PBEsol predicts that a (110) slab of Ni8Cu (space group I4/mmm, No. 139) (20.8 Å thin film) has a surface formation energy of 2.68 J m⁻². HSE06 predicts that a neutral S monovacancy (V_S) (site 1 of 3) in Zn2STe (space group Cm, No. 8) (36-atom cell, μ_i = μ_i(pure element)) has a defect formation enthalpy ΔH_f of 3.77 eV.